Computed values

Task: estimate the r2SCAN on HSE06 geometries result for a chromium dopant on a gallium site in wurtzite gallium(III) nitride (charge +1, spin 1, about C3v symmetry, nucleus: Ga with 4 N at 1.93 to 1.99 Å, 3.2 Å from the atom with the most spin, mean of 6 alike) (remark: the isotropic part lacks core polarization; in a test radical the isotropic part was over 25% off the all-electron value).
Answer: A_iso(⁶⁹Ga) 31.7 MHz and b(⁶⁹Ga) (axial hf term, A∥ = a + 2b) 1.78 MHz